Computed values

Mg$_5$Zr$_4$ in I4/mmm, tetragonal; DFT (PBEsol); energy of formation: 0.01 eV/atom